Within optB88-vdW//rev-vdW-DF2, *HCO → *CH + *O over Ir(100) (remark: the same calculation in rev-vdW-DF2 missed its lab check) is found to have an activation barrier from the adsorbed reactant of 0.61 eV.
Within optB88-vdW//rev-vdW-DF2, the reaction O2* → 2 O* on Rh(111) precovered with 1.9 (MeCp) per nm² (1.57 nm² cell) (remark: the same calculation in rev-vdW-DF2 missed its lab check on clean surfaces' barriers) is found to have an activation barrier from the adsorbed reactant of 0.05 eV and a reverse activation barrier from the separately adsorbed products of 2.54 eV.
Within optB88-vdW//rev-vdW-DF2, the bond-breaking step MoCl4* → MoCl3* + chlorine adatom on molybdenum (321) with a preadsorbed CO density of 7.2 nm⁻² (cell cross-section 1.11 nm^2) (remark: the same calculation in rev-vdW-DF2 missed its lab check on clean surfaces' barriers; the layer rearranges into a higher form than its reference, and a lower one may exist; only an estimate, as no saddle converged; further bonds break past the saddle) is found to have an activation barrier from the adsorbed reactant of 0.43 eV, an energy of the transition state relative to the gas-phase reactant of -3.37 eV and an energy of the transition state less that on the clean surface, both relative to the gas of 2.45 eV.